Calculated properties

With TM, we obtain for Zr2Pt2GaSb [I-42d] (remark: doubtful) a CBM effective mass of 0.91 m_0.
Calculations on cubic Rb2GeF6 [Fm-3m] (on the lattice of Cs2GeF6) with DFT-LDA yield a CBM effective mass of 0.60 m_0.
Calculations on tetragonal BeBa3N2O [P4/mmm] with r²SCAN yield a CBM effective mass of 0.53 m_0.
Calculations on orthorhombic PdRb2TeSe [Imm2] with r²SCAN yield a CBM effective mass of 0.54 m_0.
With HSE, we obtain for tetragonal SnCd3Te4 [I-42m] (remark: doubtful) a CBM effective mass of 0.26 m_0.
Calculations on hexagonal LaCsS2 [P63/mmc] with PBEsol+SOC yield a CBM effective mass of 0.59 m_0.
With WC, we obtain for LiLa2NbO6 [P21/c] a CBM effective mass of 1.98 m_0.
Calculations on HfGeSi2O8 [Immm] with DFT-LDA yield a CBM effective mass of 0.39 m_0.
With GGA-PBEsol, we obtain for AlIn4P4Sb [P1] a CBM effective mass of 0.06 m_0.
Calculations on tetragonal CdRb2F4 [I4/mmm] with vdW-DF3-opt1 yield a CBM effective mass of 0.50 m_0.
Calculations on monoclinic LaAcCs2Se3S [Pm] with r²SCAN (remark: doubtful) yield a CBM effective mass of 0.58 m_0.
With vdW-DF3-opt2, we obtain for orthorhombic AlKRbF5 [Pmmm] a CBM effective mass of 0.63 m_0.
Calculations on tetragonal ZnPb2SeTe2 [I-4m2] with HISS yield a CBM effective mass of 0.49 m_0.
With optB88-vdW, we obtain for orthorhombic Al4AsSb3 [Pmm2] a CBM effective mass of 0.11 m_0.
Calculations on rhombohedral MgLi2C2O6 [R-3m] with r²SCAN yield a CBM effective mass of 1.01 m_0.
Calculations on tetragonal Ga2LiNaTe4 [I-4] with r²SCAN (remark: doubtful) yield a CBM effective mass of 0.62 m_0.
With vdW-DF2, we obtain for Na4Ta3NbO12 [Im-3m] (remark: doubtful) a CBM effective mass of 0.45 m_0.
With GGA-PBEsol, we obtain for trigonal HgCd5Te6 [P31m] a CBM effective mass of 0.04 m_0.
With r²SCAN, we obtain for rhombohedral CdPb4Te5 [R-3m] a CBM effective mass of 0.15 m_0.
With r²SCAN, we obtain for monoclinic Al2SrO4 [P21/m] a CBM effective mass of 1.19 m_0.
With r²SCAN+rVV10, we obtain for AcLuS3 [Cmcm] a CBM effective mass of 0.47 m_0.
With optB88-vdW, we obtain for Ca4TeSe3 [R-3m] a CBM effective mass of 0.37 m_0.
With GGA-PBEsol, we obtain for trigonal ZrK2F6 [P-31m] a CBM effective mass of 1.56 m_0.
Calculations on orthorhombic Al5As4Sb [Imm2] with GGA-PBEsol yield a CBM effective mass of 0.32 m_0.